Simulation summary

crystal & space group & case & method & remark & ideal strength under uniaxial strain (estimated at the r2SCAN peak strain) [GPa] \\
\hline
GaSb & F$\bar{4}$3m, No. 216 & in uniaxial strain normal to (110), lateral lattice held & HSE06 on r2SCAN geometries & not checked against measurements & 11.3 \\